{"formula": "trigonal Cr2TiCN2", "sg": "#156", "xc": "PBEsol", "net magnetization [Bohr magnetons per atom]": 0.04}